Computed values

According to r2SCAN meta-GGA, calcium tungstate (CaWO4) (I4_1/a, tetragonal) has a distance to the next valence band of 0.00 eV. At the r2SCAN+rVV10 level, C13H18N2O3Sn (P-1, triclinic) shows a distance to the next valence band of 0.01 eV. According to r2SCAN+rVV10, C16H11OCl (P1, triclinic) has a distance to the next valence band of 0.27 eV. At the r2SCAN meta-GGA level, BiTeO4F (C2/m, monoclinic) shows a distance to the next valence band of 0.18 eV. At the r2SCAN meta-GGA level, UK2As2O9 (Pmmn, orthorhombic) shows a distance to the next valence band of 0.00 eV. At the r2SCAN+rVV10 level, VCaRbS4 (P2_1/m, monoclinic) shows a distance to the next valence band of 0.00 eV. At the r2SCAN+rVV10 level, Mg2TeS (P3m1, trigonal) shows a distance to the next valence band of 0.00 eV. According to r2SCAN+rVV10, C14H8O4 (P2_1/c, monoclinic) has a distance to the next valence band of 0.00 eV. At the r2SCAN meta-GGA level, Na2SrC2O6 (R-3, rhombohedral) shows a distance to the next valence band of 0.01 eV. According to r2SCAN meta-GGA, Hf3Pt3Sb4 (I-43d) has a distance to the next valence band of 0.00 eV. At the r2SCAN+rVV10 level, ThAgKCl6 (P-31c, trigonal) shows a distance to the next valence band of 0.00 eV. At the r2SCAN meta-GGA level, ZnNa4TeO6 (C2, monoclinic) shows a distance to the next valence band of 0.00 eV.